First-principles data

Q: What does PBE+SOC give for ZrSi in F4̄3m (under an applied pressure of 12 GPa)?
A: The theoretical band gap is 0.00 eV.
In experiments on ZrSi (phase not stated) at ambient pressure, the band gap is 0 eV (metallic, no gap).

Task: estimate the vdW-DF-C09 result for Fe in I4/mmm (biaxially strained by +2% in the (001) plane).
Answer: theoretical band gap 0.00 eV
As measured, unstrained Fe (Im-3m) has a band gap of 0 eV (a metal, no gap).

Q: What does AM05 give for GaAlBSb₃ in P3m1?
A: The theoretical band gap is 0.00 eV.

Task: estimate the rev-vdW-DF2 result for NiPS₃ in C2/m.
Answer: theoretical band gap 0.36 eV
Experimentally, NiPS3 (C2/m) has an optical gap of 1.6 eV (monoclinic).

Q: What does PBEsol give for Ta₃Mo in P4/mmm (biaxially strained by -1.5% in the (001) plane)?
A: The theoretical band gap is 0.00 eV.

Q: What does GW (G0W0 from PBE) give for ZrSnO₄ in P3̄m1 (biaxially strained by +0.75% in the (0001) plane)?
A: The theoretical band gap is 3.41 eV.

Q: What does PBE give for Mn₆InGaC₂ in P4/mmm (biaxially strained by -1.5% in the (001) plane)?
A: The theoretical band gap is 0.00 eV.

Task: estimate the vdW-DF-cx result for Ti₂GeSi₃ in C2 (biaxially strained by -3% in the (001) plane).
Answer: theoretical band gap 0.00 eV

Q: What does LAK give for Li₄NiHg₂Sn in R3m (under uniaxial strain of -0.8% in the [0001] direction)?
A: The theoretical band gap is 0.00 eV.

Q: What does r2SCAN+rVV10 give for BaPbHf2O6 in Pmm2?
A: The theoretical band gap is 4.00 eV.

Q: What does TPSS give for a 2D sheet of WMoS₄ (strained -1.5% along both in-plane axes)?
A: The theoretical band gap is 1.83 eV.

Task: estimate the AM05 result for wurtzite MgO in P63mc.
Answer: theoretical band gap 3.50 eV
Experiment gives MgO (magnesia, Fm-3m) a band gap of 7.8 eV.

Task: estimate the HSE06 result for zinc-blende GaAs in F4̄3m (biaxially strained by +0.75% in the (001) plane).
Answer: theoretical band gap 0.91 eV
Measurements on unstrained GaAs (zincblende, F-43m) find a band gap of 1.43 eV.

Q: What does AM05 give for Al₃InGa₂N₆ in P3m1?
A: The theoretical band gap is 1.07 eV.

Q: What does PBE0@PBE give for beta-quartz GeO2 in P6222?
A: The theoretical band gap is 5.63 eV.
As measured, GeO2 (rutile, P42/mnm) has an optical gap of 5.35 eV (direct-allowed transition).

Task: estimate the HSE06@PBE result for AgNO₃ in R3̄c.
Answer: theoretical band gap 3.21 eV